crystal & system & functional & remark & smallest bond length between C of the adsorbate and Rh of the surface [angstrom] & maximum C-C bond length within the adsorbate [angstrom] & length of the C–H bond in the adsorbed state [angstrom] & length of the C–O bond in the adsorbed state [angstrom] \\
\hline
CHC(C)O on O/Rh(211) at an O precoverage of 5.6 atoms/nm² & simulation cell of 1.07 nm² in the surface plane & rev-vdW-DF2 & the search may have missed a lower arrangement of the layer & 1.93 & 1.50 & 1.10 & 1.22 \\